Computed values

1. MgCdCoAs2O8 (space group P1), ε_biax = -0.8% in the (001) plane: MACE-MPA-0 (machine-learned potential) volume 13.4 Å³ per atom